* gas-phase dissociation Ge(SiMe3)Cl3⁺ → GeCl3⁺ + SiMe3: ωB97M-V//ωB97X-D3(BJ) (remark: not checked against measurements) E_diss at 0 K 2.83 eV
* the Σ19 (532)[-111] symmetric tilt grain boundary in bcc Mo: LAK + Landauer transport (remark: the same calculation in r2SCAN missed its lab check) resistance–area product (RA) 0.794 fΩ m², average probability of electron reflection 47.7 %, Landauer conductance per unit cross-sectional area 0.6007 ×10¹⁵ S/m²
* a-InGaZnO₄ at a low density of 5.24 g/cm³, O atom (bonded to 1 In and 2 Ga at 1.85 to 2.30 Å), defect-free, quenched sample 8: HSE06 on r2SCAN geometries (remark: such values missed their lab check; a learned potential made the glass) C_Q(¹⁷O) 5.55 MHz
* W in Im3̄m, No. 229, H atoms randomly occupying interstitial sites, 3.0 per 100 lattice sites: PBEsol density 19.6 g/cm³, ΔV/V_0 vs. the defect-free crystal with equal site count (uncertainty ≥ 0.5 percentage points) 0.5 %